{"formula": "Ba3RhAs3", "sg": "C2/m", "xc": "r2SCAN", "calculated minimum direct band gap [eV]": 0.44}